Rb₃KU₂Se₆ (C2/m, #12); r2SCAN+rVV10; mean Bader charge (Rb): 0.79 e; mean Bader charge (K): 0.79 e; mean Bader charge (U): 1.99 e; mean Bader charge (Se): -1.19 e
BaGeB₂Se₆ (P1, #1); r²SCAN; mean Bader charge (Ba): 1.52 e; mean Bader charge (Ge): 0.96 e; mean Bader charge (B): 0.80 e; mean Bader charge (Se): -0.68 e
La₄SnAs₂ (I4̄2d, #122); r2SCAN+rVV10; mean Bader charge (La): 1.33 e; mean Bader charge (Sn): -1.80 e; mean Bader charge (As): -1.77 e
SrAg₂GaGe (Imm2, #44); r²SCAN; mean Bader charge (Sr): 1.41 e; mean Bader charge (Ag): -0.41 e; mean Bader charge (Ga): 0.04 e; mean Bader charge (Ge): -0.64 e
K₂Na₃TlO₄ (Pnnm, #58); r²SCAN; mean Bader charge (K): 0.81 e; mean Bader charge (Na): 0.84 e; mean Bader charge (Tl): 1.23 e; mean Bader charge (O): -1.35 e
MgAg₂Zn₉ (P6/mmm, #191); r²SCAN; mean Bader charge (Mg): 1.57 e; mean Bader charge (Ag): -0.40 e; mean Bader charge (Zn): -0.08 e
Ba₂RhN₂ (I4/mmm, #139); r²SCAN; mean Bader charge (Ba): 1.37 e; mean Bader charge (Rh): 0.04 e; mean Bader charge (N): -1.39 e
magnesium sesquicarbide (Mg₂C₃) (C2/m, #12); r²SCAN; mean Bader charge (Mg): 1.70 e; mean Bader charge (C): -1.13 e
Ru₅CuAl₆ (Immm, #71); r²SCAN; mean Bader charge (Ru): -2.30 e; mean Bader charge (Cu): -0.60 e; mean Bader charge (Al): 2.01 e
Nd₅Sb₃ (P6₃/mcm, #193); r2SCAN+rVV10; mean Bader charge (Nd): 1.09 e; mean Bader charge (Sb): -1.79 e
Nd₃Pd₅Sn₅ (C2/m, #12); r²SCAN; mean Bader charge (Nd): 1.54 e; mean Bader charge (Pd): -0.84 e; mean Bader charge (Sn): -0.09 e
MnNi12Zn3 (P4/mmm); r²SCAN; mean Bader charge (Mn): 0.69 e; mean Bader charge (Ni): -0.14 e; mean Bader charge (Zn): 0.31 e
K5Ti2F12 (P1); r2SCAN+U; mean Bader charge (K): 0.91 e; mean Bader charge (Ti): 2.39 e; mean Bader charge (F): -0.78 e
TlMn3S6 (P-3m1); r2SCAN+rVV10; mean Bader charge (Tl): 0.40 e; mean Bader charge (Mn): 1.34 e; mean Bader charge (S): -0.74 e
AgAuGa (P6̄m2, #187); r²SCAN; mean Bader charge (Ag): 0.13 e; mean Bader charge (Au): -0.55 e; mean Bader charge (Ga): 0.42 e
YTiS3 (P21/c); r²SCAN; mean Bader charge (Y): 2.03 e; mean Bader charge (Ti): 1.71 e; mean Bader charge (S): -1.24 e
Ag₁₀Si₃S₁₁ (P1̄, #2); r²SCAN; mean Bader charge (Ag): 0.43 e; mean Bader charge (Si): 2.66 e; mean Bader charge (S): -1.12 e
K₂Ag₂HgCl₆ (C2/m, #12); r2SCAN+rVV10; mean Bader charge (K): 0.85 e; mean Bader charge (Ag): 0.60 e; mean Bader charge (Hg): 0.91 e; mean Bader charge (Cl): -0.63 e
X1-erbium monosilicate; r²SCAN; mean Bader charge (Er): 2.24 e; mean Bader charge (Si): 3.31 e; mean Bader charge (O): -1.56 e
CsBaPO₄ (Pnma, #62); r²SCAN; mean Bader charge (Cs): 0.86 e; mean Bader charge (Ba): 1.67 e; mean Bader charge (P): 3.83 e; mean Bader charge (O): -1.59 e
Ba8Pd3Pt2 (C2/m); r²SCAN; mean Bader charge (Ba): 0.99 e; mean Bader charge (Pd): -1.50 e; mean Bader charge (Pt): -1.69 e
Rb₃K₂AgF₆ (C2/m, #12); r²SCAN; mean Bader charge (Rb): 0.88 e; mean Bader charge (K): 0.88 e; mean Bader charge (Ag): 0.73 e; mean Bader charge (F): -0.85 e
Ta₂Se₃ (C2/m, #12); r2SCAN+rVV10; mean Bader charge (Ta): 1.28 e; mean Bader charge (Se): -0.85 e
Sc₂Ti₄Ge₃N₃ (C2/c, #15); r²SCAN; mean Bader charge (Sc): 1.60 e; mean Bader charge (Ti): 1.50 e; mean Bader charge (Ge): -1.14 e; mean Bader charge (N): -1.93 e
CeIrH4 (C2/c); r²SCAN; mean Bader charge (Ce): 1.87 e; mean Bader charge (Ir): -0.38 e; mean Bader charge (H): -0.37 e
Ca2Ge3 (Cmcm); r²SCAN; mean Bader charge (Ca): 1.38 e; mean Bader charge (Ge): -0.92 e
Sc₂Zr₃Ge₄ (P2₁/c, #14); r²SCAN; mean Bader charge (Sc): 1.51 e; mean Bader charge (Zr): 1.27 e; mean Bader charge (Ge): -1.71 e
Y₃CuGa₃ (C2/m, #12); r²SCAN; mean Bader charge (Y): 1.60 e; mean Bader charge (Cu): -0.84 e; mean Bader charge (Ga): -1.32 e
LaTc2Si2B (P4/mmm); r²SCAN; mean Bader charge (La): 1.56 e; mean Bader charge (Tc): -0.18 e; mean Bader charge (Si): -0.30 e; mean Bader charge (B): -0.61 e
C₂H₄O (P2₁/c, #14); r2SCAN+rVV10; mean Bader charge (C): 0.35 e; mean Bader charge (H): 0.08 e; mean Bader charge (O): -1.00 e
VRh₂Zn (Fm3̄m, #225); r²SCAN; mean Bader charge (V): 1.26 e; mean Bader charge (Rh): -0.80 e; mean Bader charge (Zn): 0.34 e
Ba₈Sn₂Ge (C2/m, #12); r²SCAN; mean Bader charge (Ba): 0.86 e; mean Bader charge (Sn): -2.27 e; mean Bader charge (Ge): -2.35 e